{"compound": "2H-MoS2", "space_group": "P63/mmc", "system": "Re on Mo's site next to Se on S's site, 2H polytype, at the measured lattice, charge -1, atom: Re with 5 S at 2.34 to 2.42 Å, 1 Se at 2.54 Å and 2 Mo at 2.95 to 2.99 Å, part of the defect", "method": "r2SCAN ΔSCF", "remark": "such values missed their lab check, which had only other elements; the frozen core may make Re's shifts too large", "Re 4f binding energy minus that of rhenium substituting for molybdenum in charge state +1 [eV]": -1.74, "initial-state contribution to the Re 4f core-level shift relative to substitutional Re on the Mo site in charge state +1 [eV]": -1.66, "final-state screening term in ΔE_B(Re 4f) relative to Re_Mo(q = +1) [eV]": -0.08}